Computed values

the reaction Ir(EtCp)(cod)* → Ir(cod)* + (EtCp)* on Ir(111) precovered with 3.7 NH per nm² (1.61 nm² cell, cod: 1,5-cyclooctadiene) was studied in harmonic transition-state theory on r2SCAN+rVV10//rev-vdW-DF2 (remark: the same calculation in rev-vdW-DF2 missed its lab check on clean surfaces' barriers; the search may have missed a lower arrangement of the layer; the saddle is mainly another motion than the bond's breaking; may be too fast, as any rise to the separated fragments isn't counted), where its lg(k_fwd/s⁻¹) at 200 °C equals -0.2, its lg(k_fwd/s⁻¹) at 300 °C equals 2.1 and its lg(k_fwd/s⁻¹) at 400 °C equals 3.8.
Within HISS, a selenium-for-oxygen substitution (SeO) in quartz (silicon dioxide) [P3221] (spin-polarized, total moment 1 μB at charge state +1 and 0 μB at charge state 0) (remark: such barriers missed their lab check, and real ones can be far lower) is found to have a classical barrier for hole capture at charge state 0 (configuration-coordinate diagram) of 0.76 eV and an activation barrier for capture of a hole at charge 0, Marcus model of 0.68 eV.